r2SCAN+rVV10 predicts that Pd4 Yb3 (No. 148) has a DOS near EF (about ±0.4 eV) of 6.924 states/eV per atom.

DFT-LDA gives Bi2 Pt1 Sc6 (No. 157) a DOS near EF (about ±0.4 eV) of 1.262 states/eV per atom.